Computed values

formula & symmetry & theory & remark & energy relative to the P1 structure [meV/atom] \\
\hline
Al1 Se2 & Pa$\bar{3}$ & PBEsol+D3(BJ) & doubtful: it includes the strain energy of another functional's geometry & -8.76 \\
fluorite-type SiO2 & Fm-3m & BKS (force field) & - & 586.0 \\